Formula & Symmetry & Method & Density [g/cm³] & Mean distance to the nearest neighbour [Å] & Lattice constant a [Å] & Lattice constant b [Å] & Lattice constant c [Å] & Mean distance from the Sn site to its first shell of neighbours [Å] \\
\hline
GeSn4C & Imm2 & DFT (LDA) & 6.165 & 2.466 & 3.998 & 4.088 & 18.44 & 2.664 \\